LDA predicts that the antipolar Pbca phase of ZrO₂ with 6.25% Ge substitution on the cation sublattice (0 GPa, Zr₃₀Ge₂O₆₄ quasirandom supercell, single configuration) (remark: not checked against measurements) has a relative energy with respect to the ferroelectric Pca2_1 phase of 6.5 meV per formula unit.
r2SCAN gives monoclinic (P21/c) HfO₂ with Y on 3.12% and Gd on 3.12% of cation sites and compensating vacancies on 1.56% of O sites (0 GPa, Hf₃₀YGdO₆₃ quasirandom supercell, single configuration) (remark: not checked against measurements) a relative energy with respect to the ferroelectric Pca2_1 phase of -47.2 meV per formula unit.
HSE06 on r²SCAN+rVV10 geometries gives t-phase ZrO₂ (P42/nmc) with 6.25% Nd (cation-site basis) and 1.56% compensating O vacancies (O-site basis) (0 GPa, Zr₃₀Nd₂O₆₃ quasirandom supercell, single configuration) (remark: the same calculation in r2SCAN+rVV10 missed its lab check) a relative energy with respect to the ferroelectric Pca2_1 phase of 4.3 meV per formula unit.
r2SCAN predicts that antipolar orthorhombic (Pbca) Hf0.5Zr0.5O2 with In on 12.5% of the cation sites and Ta on 12.5% of the cation sites (stress-free, one quasi-random Hf12Zr12In4Ta4O64 cell) (remark: not checked against measurements) has a relative energy with respect to the ferroelectric Pca2_1 phase of -10.5 meV per formula unit.
r²SCAN+rVV10 gives Hf₀.₅Zr₀.₅O₂:Gd (12.5 cat%) in the monoclinic P21/c phase with compensating V_O on 3.12% of sites (0 GPa, Hf₁₄Zr₁₄Gd₄O₆₂ quasirandom supercell, single configuration) (remark: not checked against measurements) a relative energy with respect to the ferroelectric Pca2_1 phase of -11.5 meV per formula unit.
HSE06 on r²SCAN+rVV10 geometries predicts that Sn-doped orthorhombic Pbcn Hf₀.₅Zr₀.₅O₂ with 6.25% of cation sites doped (0 GPa, Hf₁₅Zr₁₅Sn₂O₆₄ quasirandom supercell, single configuration) (remark: not checked against measurements) has a relative energy with respect to the ferroelectric Pca2_1 phase of -5.6 meV per formula unit.
r²SCAN+rVV10 predicts that the tetragonal P42/nmc phase of Hf₀.₅Zr₀.₅O₂ with Al (12.5% of cation sites) and Ti (6.25% of cation sites), charge-balanced by vacancies on 3.12% of the O sublattice (0 GPa, Hf₁₃Zr₁₃Al₄Ti₂O₆₂ quasirandom supercell, single configuration) (remark: this method missed its lab check; a more distorted form of the stress-free polar phase is lower) has a relative energy with respect to the ferroelectric Pca2_1 phase of -42.8 meV per formula unit.
r²SCAN+rVV10 gives (Ga, Ta) co-doped monoclinic Hf₀.₅Zr₀.₅O₂ (P21/c) with 12.5% Ga and 12.5% Ta on the cation sites (0 GPa, Hf₁₂Zr₁₂Ga₄Ta₄O₆₄ quasirandom supercell, single configuration) (remark: not checked against measurements) a relative energy with respect to the ferroelectric Pca2_1 phase of -40.9 meV per formula unit.